DFT results

Ga₄Cr (411) (#229), spin polarisation off | DFT-r2SCAN | surface energy σ 1.71 J/m²
ScBO₃ (301̄) (#15) | DFT-r2SCAN | surface energy σ 0.94 J/m²
ZnHgMg₂S₄ (103) (#121) | DFT-r2SCAN | surface energy σ 0.68 J/m²
Zn₃Y₂ (110) (#71) | DFT-r2SCAN | surface energy σ 1.28 J/m²
Al₈PdSc₂ (100) (#123) | DFT-r2SCAN | surface energy σ 1.45 J/m²
FeCoSi (Pnma), (012) surface | DFT-r2SCAN | surface energy σ 1.90 J/m²
AlZn₃Pt₄ (114) (#139) | DFT-r2SCAN | surface energy σ 1.40 J/m²
Ca2Eu2In2N (I41/amd), (001) surface | DFT-r2SCAN | surface energy σ 0.76 J/m²
Zr2NiGa3 (Cm), (001) surface, no spin | DFT-r2SCAN | surface energy σ 1.73 J/m²
Tm3InN (Pm-3m), (110) surface | DFT-r2SCAN | surface energy σ 1.56 J/m²
MnMo₃B₄ (100) (#6) | DFT-r2SCAN | surface energy σ 2.89 J/m²
RhCr₃N (310) (#221) | DFT-PBEsol | surface energy σ 2.73 J/m²
Rh₃Fe₄ (310) (#12) | DFT-r2SCAN | surface energy σ 2.39 J/m²
Cd₃MgTe₄ (110) (#121) | r2SCAN+rVV10 | surface energy σ 0.40 J/m²
In₂ZnCu₂S₅ (501) (#20) | r2SCAN+rVV10 | surface energy σ 0.70 J/m²
NiCoMg (100) (#38) | DFT-r2SCAN | surface energy σ 1.83 J/m²
Tl₃NaSe₄ (110) (#124) | DFT-r2SCAN (remark: may be polar) | surface energy σ 0.47 J/m²
K3MnO3 (P21/c), (10-1) surface | r2SCAN+U | surface energy σ 0.42 J/m²
Hf₄CuCa₂₃O₃₂ (110) (#8) | DFT-r2SCAN (remark: may be polar) | surface energy σ 0.80 J/m²
Ga₄Sb₂S₉ (101) (#11) | r2SCAN+rVV10 | surface energy σ 0.23 J/m²
Nb6RuZn (Pm-3), (201) surface | DFT-r2SCAN | surface energy σ 2.66 J/m²
Zr₅Sb₃S (0001) (#193) | DFT-r2SCAN | surface energy σ 1.16 J/m²
InNb₃ (321) (#223) | DFT-r2SCAN | surface energy σ 2.06 J/m²
PbSi₄Te₄Se (112̄0) (#160) | r2SCAN+rVV10 | surface energy σ 0.48 J/m²
Zr₃Si₂ (210) (#127) | r2SCAN+rVV10 | surface energy σ 2.46 J/m²
GaCu₂La₂ (011) (#71) | DFT-r2SCAN | surface energy σ 0.89 J/m²
SnBiSe₂F (113) (#129) | r2SCAN+rVV10 | surface energy σ 0.36 J/m²
InV₅C₂ (012) (#71) | DFT-r2SCAN | surface energy σ 2.24 J/m²
Mg₁₇Sr₂ (112̄0) (#166) | r2SCAN+rVV10 | surface energy σ 0.82 J/m²
NiTh₂P₂ (101̄1) (#194), spin polarisation off | DFT-r2SCAN | surface energy σ 1.53 J/m²
Al₂Fe₃Mn₄ (011) (#2) | DFT-r2SCAN | surface energy σ 1.80 J/m²
ZnIr₃ (011) (#44) | DFT-r2SCAN | surface energy σ 2.35 J/m²